* Co4GdB (space group P6/mmm): GGA-PBEsol cell length a 4.950 Å, length of lattice vector c 6.743 Å; vs lab value: a = 5.034, c = 6.879 Å